Simulation summary

Calculations on SnMgCS [R3m] with DFT-PBEsol yield a ΔE<sub>f</sub> of 0.36 eV per atom.
Calculations on the (110) surface of Fe3CoB2 [Fmm2] (8.8 Å film) with DFT (LDA) yield a net spin moment of 1.00 μB/atom.